Calculated properties

Within r2SCAN+D3(BJ)+SOC, a neutral Te vacancy in Cu2Te (C2/m) (24-atom cell, Te-rich) (remark: doubtful: it includes the strain energy of another functional's geometry) is found to have a formation energy of 2.0 eV.